Computed values

Compound  Symmetry  expt.  Method  Result
Ir3YSi7  R-3c  -  HSE06  computed minimum vertical gap between the valence and conduction bands 0.98 eV; computed band gap with SOC 0.19 eV; computed minimum direct band gap with spin-orbit coupling 0.94 eV
CaAlAsO  P63mc  -  r2SCAN + SOC  valence-band spin splitting 0.00 meV; conduction band spin-splitting energy 0.00 meV
AgSr2Ba  Cmcm  -  r²SCAN  first-neighbor distance r(Sr–Ag) 3.35 Å; first-neighbor distance r(Ba–Ag) 3.40 Å
ZnRh4Y3  R-3m  -  r²SCAN  average volume per atom 18.2 Å³/atom
Pt3Co  R-3m  Pt3Co (Pm-3m): saturation magnetisation 0.377 T; Pt3Co (phase not stated): magnetic anisotropy constant 0.38 MJ/m³ (uniaxial perpendicular Ku, polycrystalline MBE film grown on silica at 300 C)  r2SCAN + SOC  magnetic anisotropy energy density 8.19 MJ/m³; magnetocrystalline anisotropy energy 3.0 meV per magnetic atom; μ₀H_K 35 T; magnetic hardness parameter κ 5.39; theoretical maximum energy product 70 kJ/m³; spin-only saturation magnetization μ₀M_s 0.60 T
Zn5Rh6Mg  Immm  -  r²SCAN  first-neighbor distance r(Rh–Zn) 2.57 Å; first-neighbor distance r(Mg–Rh) 2.63 Å
IrBa3LiO6  C2/c  -  r²SCAN  energy above the convex hull 0.0 meV/atom; energy of cohesion 5.17 eV per atom; ρ_calc 6.87 g/cm^3; formation energy with SOC -2.282 eV per atom
Fe3MnBi4O12  P1  -  r2SCAN+U  first-neighbor distance r(Mn–O) 1.91 Å; first-neighbor distance r(Fe–O) 1.93 Å; first-neighbor distance r(Bi–O) 2.22 Å